{"formula": "Y2MgGe2", "sg": "P4/mbm", "xc": "r²SCAN", "field gradient Vzz (Ge) [×10²¹ V/m²]": 9.57, "field gradient's asymmetry (Ge)": 0.85, "quadrupole coupling size (Ge) [MHz]": 45.3, "highest NQR line (Ge) [MHz]": 7.09}
{"formula": "AuInSb", "sg": "P3m1", "xc": "r2SCAN+rVV10", "field gradient Vzz (In) [×10²¹ V/m²]": 1.16, "field gradient's asymmetry (In)": 0.00, "quadrupole coupling size (In) [MHz]": 21.7, "highest NQR line (In) [MHz]": 3.62}